r2SCAN+rVV10 with HSE06 band edges run on BaSe(100) (Fm-3m) contacted by NiGe(001) (Pnma) (remark: this method failed a lab check: a barrier's change between two metals on one substrate) finished: n-type Schottky barrier height = 0.71 eV, p-type Schottky barrier height = 1.95 eV
r2SCAN with HSE06 band edges run on Ta5B6 contact to SiGe(001) (remark: this method failed its lab check) finished: n-type Schottky barrier height = 0.66 eV, p-type Schottky barrier height = 0.38 eV
r2SCAN+rVV10 with HSE06 band edges run on Y2SiO5(001) covered by Co(0001) finished: n-type Schottky barrier height = 2.90 eV
r²SCAN run on selenium replacing silicon at the interface of C54 TiSi2(111) on Si(001), impurity sheet density 1.12×10¹⁴ cm⁻² (remark: an idealized interface; this method failed its lab check) finished: Φ_Bn = 0.36 eV, Schottky barrier height to p-type material, φ_Bp = 0.42 eV
r2SCAN with HSE06 band edges run on Ti2N contact to AlGaAs2(001) (remark: this method failed its lab check) finished: n-type Schottky barrier height = 0.89 eV, p-type Schottky barrier height = 0.85 eV
r2SCAN+rVV10 with HSE06 band edges run on Sr4As2O(001) (I4/mmm) contacted by TaO2(100) (P4_2/mnm) (remark: this method failed a lab check: a barrier's change between two metals on one substrate) finished: n-type Schottky barrier height = 0.74 eV, p-type Schottky barrier height = 1.01 eV
r2SCAN with HSE06 band edges run on HfSi2 on Si(110), with segregated Sr (remark: this method failed its lab check) finished: n-type Schottky barrier height = 0.65 eV, p-type Schottky barrier height = 0.47 eV
r2SCAN with hybrid band edges run on Sc0.8Y0.2O1.5 on a GaN substrate (remark: a learned potential made the glass; this method failed a lab check: barrier for electrons) finished: electron barrier height = 1.766 eV
r2SCAN with HSE06 band edges run on LaRh2 contact to 4H-SiC(000-1) (remark: this method failed its lab check) finished: n-type Schottky barrier height = 1.23 eV, p-type Schottky barrier height = 1.91 eV
r2SCAN+rVV10 with HSE06 band edges run on TiO2(110) (P4_2/mnm) contacted by ScGe(111) (Cmcm) (remark: this method failed a lab check: a barrier's change between two metals on one substrate) finished: n-type Schottky barrier height = 0.38 eV, p-type Schottky barrier height = 3.00 eV
r2SCAN+rVV10 with HSE06 band edges run on RuAl2(001) (Fddd) contacted by Mo2C(010) (Pbcn) (remark: this method failed a lab check: a barrier's change between two metals on one substrate) finished: n-type Schottky barrier height = 0.70 eV, p-type Schottky barrier height = -0.11 eV
r2SCAN+rVV10 with HSE06 band edges run on Ni(001) on CaO(001) (rock salt structure) finished: n-type Schottky barrier height = 2.56 eV
r2SCAN with HSE06 band edges run on LaPd5 contact to 6H-SiC(000-1) (remark: this method failed its lab check) finished: n-type Schottky barrier height = 1.13 eV, p-type Schottky barrier height = 1.78 eV
r2SCAN+rVV10 with HSE06 band edges run on P-6m2 NbN(10-10) on I4/mmm SnF4(001) (remark: this method failed a lab check: a barrier's change between two metals on one substrate) finished: n-type Schottky barrier height = 0.05 eV, p-type Schottky barrier height = 5.50 eV
r2SCAN with HSE06 band edges run on VPt contact to AlGaN2(0001) (remark: this method failed its lab check) finished: n-type Schottky barrier height = 1.94 eV, p-type Schottky barrier height = 2.25 eV
r2SCAN+rVV10 with HSE06 band edges run on SiB3(110) (Imma) contacted by CuMnAs(100) (P4/nmm) (remark: this method failed a lab check: a barrier's change between two metals on one substrate) finished: n-type Schottky barrier height = 1.15 eV, p-type Schottky barrier height = 1.04 eV
r2SCAN+rVV10 with HSE06 band edges run on Bi2Ti4O11(100) (C2/c) contacted by NbGa3(001) (I4/mmm) (remark: this method failed a lab check: a barrier's change between two metals on one substrate) finished: n-type Schottky barrier height = 0.43 eV, p-type Schottky barrier height = 3.13 eV
r2SCAN with HSE06 band edges run on MoPt2Si3 contact to CdSe(000-1) (remark: this method failed its lab check) finished: n-type Schottky barrier height = -0.08 eV, p-type Schottky barrier height = 1.49 eV
r2SCAN+rVV10 with HSE06 band edges run on BaCu2O2(001) (I4_1/amd) contacted by PaAs(100) (Fm-3m) (remark: this method failed a lab check: a barrier's change between two metals on one substrate) finished: n-type Schottky barrier height = 0.07 eV, p-type Schottky barrier height = 2.52 eV
r2SCAN with HSE06 band edges run on Au contact to 3C-SiC(110) (remark: this method failed its lab check) finished: n-type Schottky barrier height = 0.24 eV, p-type Schottky barrier height = 1.98 eV; vs measured: Au on SiC (3C): Schottky barrier for electrons = 1.15 eV, Schottky barrier for holes = 1.12 eV (300 K, p-type, I-V)
r2SCAN+rVV10 with HSE06 band edges run on polar orthorhombic hafnia-structured HfO2(210) covered by Pt(001) finished: n-type Schottky barrier height = 3.65 eV; vs measured: Pt on HfO2: Schottky barrier for electrons = 3.3 eV (film, from band gap minus valence band offset, XPS)
r2SCAN with HSE06 band edges run on YAg contact to AlN(000-1) (remark: this method failed its lab check) finished: n-type Schottky barrier height = 2.26 eV, p-type Schottky barrier height = 3.35 eV
r2SCAN+rVV10 with HSE06 band edges run on Sr2TiO4(001) (I4/mmm) contacted by LaCd(100) (Pm-3m) (remark: this method failed a lab check: a barrier's change between two metals on one substrate) finished: n-type Schottky barrier height = -0.09 eV, p-type Schottky barrier height = 3.63 eV
r2SCAN with HSE06 band edges run on Dy contact to AlP(001) (remark: this method failed a lab check: a barrier's change between two contacts on one III–V crystal; this method failed a lab check: a barrier's change between two nitrides or other such compounds on Si or Ge; 4f levels left out) finished: n-type Schottky barrier height = 0.32 eV, p-type Schottky barrier height = 1.94 eV